formula & symmetry & theory & theoretical E$_{g}$ (monolayer) [eV] \\
\hline
SrPb2As2 & R-3m & HSE06 & 1.23 \\